Computed values

NiRuGe<sub>4</sub> (space group R-3m, no. 166) (uniaxial strain ε = -1% along [11-20]) was studied in PET-MAD-S 1.6 (machine-learned potential), where its volume equals 16.0 Å³/atom.